- CuGa4As3S2 (I-4m2): DD-r2SCANH with spin-orbit coupling calculated bandgap 1.03 eV
- Bi2O3 (I213): HSE06 calculated bandgap 3.17 eV; vs experimental value: Bi2O3 (δ): band gap 2.75 eV (indirect)
- CuMg2O3 (P21/c): r2SCAN+U+rVV10 calculated bandgap 1.61 eV
- Ra5Ag10HfGe4S20 (I222): HSE06 calculated bandgap 1.72 eV
- CdZn6O7 (R3): HSE06 calculated bandgap 2.08 eV
- SrCu16Be7SnSi7Te32 (P-42m): HSEsol calculated bandgap 0.77 eV
- Cs2ZnTe2 (Ibam): HSE06 calculated bandgap 3.04 eV
- boron subarsenide (B6As): DD-r2SCANH with spin-orbit coupling calculated bandgap 3.55 eV; vs experimental value: band gap 3.47 eV
- MgZrN2 (Fd-3m): HSE06 calculated bandgap 1.70 eV
- RaSn2O5 (C2/c): HSE06 calculated bandgap 4.04 eV
- LaSnAsO (P-3m1): HSE06 calculated bandgap 0.60 eV
- Th2ZrO6 (P-3m1): HSE06 calculated bandgap 5.51 eV
- Ti3SnO (Pm-3m): r2SCAN+rVV10 calculated bandgap 0.00 eV
- Hf25Pd3Ge12 (P-31m): r2SCAN calculated bandgap 0.00 eV
- La12BiMg3Al5Se27 (P1): r2SCAN calculated bandgap 1.79 eV
- K2Ag(HF2)I2 (C2221): HSE06 calculated bandgap 3.79 eV